{"compound": "PdRu", "space_group": "C2/m, #12", "method": "MACE-MPA-0 (machine-learned potential)", "mixing enthalpy (reference states: Ru and Pd, both in space group P63/mmc) [meV per atom]": 213.9}